Calculated properties

the reaction Ru(C2H5)Cp(CO)2* → Ru(C2H4)Cp(CO)2* + H* on Ru(10-15) precovered with 8.9 NH per nm² (1.69 nm² cell) was studied in harmonic transition-state theory on rev-vdW-DF2 (remark: this method missed its lab check on clean surfaces' barriers; may be too fast, as any rise to the separated fragments isn't counted), where its log10(k_1/s⁻¹), forward step, T = 200 °C equals 5.6, its log10(k_1/s⁻¹), forward step, T = 300 °C equals 6.8, its log10(k_1/s⁻¹), forward step, T = 400 °C equals 7.6 and its log10(reaction probability per collision from the gas) at 300 °C, site blocking by the layer ignored equals -0.1.
Within r²SCAN ΔSCF on r²SCAN+rVV10 geometries, a surface Si atom (bonded to 3 Si, and to C of the adsorbate; 1.2 Å below the adsorbate-free surface's top heavy atom) beside reacted acetic acid (inserted into a surface Si-Si bond) on bare Si(111), with adatoms and rest atoms (2×2) (coverage 0.65 per nm²) (remark: the real surface's full reconstruction is left out; other products may be lower) is found to have a binding energy E_b of the silicon 2p3/2 level with respect to the vacuum level of the surface without adsorbates (calibrated to one measured line) of 104.20 eV, a Si 2p3/2 relative binding energy (substrate line set to zero) of 0.12 eV, an initial-state component of the Si 2p3/2 binding energy shift with respect to the substrate line of 0.01 eV and a screening component of the substrate-referenced silicon 2p3/2 binding-energy shift of 0.11 eV.